{"compound": "ilmenite-type O3TiZn", "system": "Ir replacing Ti (Ir(Ti)), 25% Ir-doped", "method": "mBJ", "total magnetization of the cell [Bohr magnetons]": 1, "maximum local spin moment [Bohr magnetons]": 0.696}